First-principles data

DFT-PBE predicts that a neutral Ni vacancy defect (6-fold site) in spinel Ni3S4 (28-atom simulation cell) has an electronic density of states near the Fermi level (within about 0.4 eV) of 0.587 states/eV per atom.